Simulation summary

| Compound | Symmetry | Theory | Volume [Å³/atom] |
|---|---|---|---|
| VRhSn | F-43m | PET-OMAD-S (machine-learned potential) | 17.8 |